Computed values

An In atom (neighbours O at 2.03, 2.04, 2.06 and 2.11 Å; nearest metal In at 3.24 Å; 2.44 Å from the defect) at an O vacancy (charge +2; the missing O was bonded to 1 In and 2 Ga; nearest metals In at 2.4 Å, Ga at 2.9 Å, In at 3.3 Å, Ga at 3.4 Å and Ga at 3.5 Å) in In-Ga-O in the amorphous phase (In:Ga at. ratio 1:1) was studied in HSE06 on r²SCAN geometries (remark: such values missed their lab check, which had only other elements; a learned potential made the glass; includes a lasting rearrangement of the glass), where its ¹¹⁵In C_Q equals -317 MHz and its EFG tensor asymmetry equals 0.31.